monoclinic Bi4ZrScY2 (space group No. 10) / r2SCAN+rVV10 / plasma frequency 3.38 eV / rms Fermi velocity 6.13 ×10⁵ m/s / resistivity times mean free path 27.1 ×10⁻¹⁶ Ω m² / lowest plasma frequency 3.22 eV / highest plasma frequency 3.49 eV / resistivity times mean free path along best axis 25.5 ×10⁻¹⁶ Ω m²
orthorhombic MgScY2 (space group No. 65) / r²SCAN / plasma frequency 2.25 eV / rms Fermi velocity 2.32 ×10⁵ m/s / resistivity times mean free path 24.1 ×10⁻¹⁶ Ω m² / lowest plasma frequency 2.05 eV / highest plasma frequency 2.50 eV / resistivity times mean free path along best axis 20.1 ×10⁻¹⁶ Ω m²
tetragonal La3SiN (space group No. 127) / r2SCAN+rVV10 / plasma frequency 3.10 eV / rms Fermi velocity 3.86 ×10⁵ m/s / resistivity times mean free path 21.3 ×10⁻¹⁶ Ω m² / lowest plasma frequency 2.91 eV / highest plasma frequency 3.44 eV / resistivity times mean free path along best axis 17.1 ×10⁻¹⁶ Ω m²
monoclinic Ga6PtMg2 (space group No. 12) / r²SCAN / plasma frequency 5.96 eV / rms Fermi velocity 8.60 ×10⁵ m/s / resistivity times mean free path 12.5 ×10⁻¹⁶ Ω m² / lowest plasma frequency 5.23 eV / highest plasma frequency 6.37 eV / resistivity times mean free path along best axis 11.2 ×10⁻¹⁶ Ω m²
orthorhombic Pd14RhSb (space group No. 38) / r²SCAN / plasma frequency 3.21 eV / rms Fermi velocity 2.23 ×10⁵ m/s / resistivity times mean free path 13.0 ×10⁻¹⁶ Ω m² / lowest plasma frequency 2.53 eV / highest plasma frequency 3.52 eV / resistivity times mean free path along best axis 10.8 ×10⁻¹⁶ Ω m²
TaNiP8 (space group P-31c) / r²SCAN / plasma frequency 2.88 eV / rms Fermi velocity 3.50 ×10⁵ m/s / resistivity times mean free path 23.1 ×10⁻¹⁶ Ω m² / lowest plasma frequency 2.83 eV / highest plasma frequency 2.98 eV / resistivity times mean free path along best axis 20.0 ×10⁻¹⁶ Ω m²
rhombohedral Rb2AlI6O18 (space group No. 148) / r²SCAN / plasma frequency 0.51 eV / rms Fermi velocity 0.72 ×10⁵ m/s / resistivity times mean free path 158 ×10⁻¹⁶ Ω m² / lowest plasma frequency 0.38 eV / highest plasma frequency 0.56 eV / resistivity times mean free path along best axis 139 ×10⁻¹⁶ Ω m²
PdAu14As (space group Amm2) / r²SCAN / plasma frequency 4.54 eV / rms Fermi velocity 6.40 ×10⁵ m/s / resistivity times mean free path 16.6 ×10⁻¹⁶ Ω m² / lowest plasma frequency 4.45 eV / highest plasma frequency 4.64 eV / resistivity times mean free path along best axis 15.5 ×10⁻¹⁶ Ω m²